First-principles data

Ni$_{2}$Al$_{3}$ (#164), D5₁₃, tension along [0001] with the transverse and shear stresses relaxed to zero / r2SCAN (remark: not checked against measurements) / engineering tensile strain at the peak stress: 22.5 %
CoAl (Pm-3m), in tension along [110], other stresses relaxed / PBEsol (remark: not checked against measurements; in r2SCAN an instability sets in before the peak) / engineering tensile strain at the peak stress: 25 %